Simulation summary

According to ωB97X-D3(BJ), gaseous Hf(EtCp)(NMe2)3⁺ (doublet, cation of: tris(dimethylamido)(ethylcyclopentadienyl)hafnium) has a minimum bond angle θ(N–Hf–N) of 101 ° and a max. bond angle N-Hf-N of 111 °.